Calculated properties

clean Ge(001)-(2×1), reaction BH3(g) → BH2* + H* (dissociative adsorption; BH2 goes to the Ge atom and H to the Sn atom) at neighbouring atoms of two dimers in one row (bare Ge and bare Sn), 2.56 nm² cell by RPBE//r2SCAN+rVV10 (remark: r2SCAN+rVV10 missed its lab check on barriers) => activation barrier relative to the adsorbed state 0.90 eV, TS energy vs. separated reactants 0.03 eV
amorphous phase of In-Ga-Zn-O with 3:2:1 cation stoichiometry, In atom (bonded to 6 O; 3.31 Å from the defect) at an O vacancy (charge 0; the missing O was bonded to 1 In, 1 Ga and 1 Zn; nearest metals In at 1.8 Å, Ga at 2.5 Å, Zn at 2.6 Å, Zn at 2.7 Å and In at 3.3 Å) by HSE06 on r2SCAN geometries (remark: such values missed their lab check, which had only other elements; a learned potential made the glass; it may ionize in a larger cell; the sign means little, as η is near 1) => QCC C_Q for In-115 188 MHz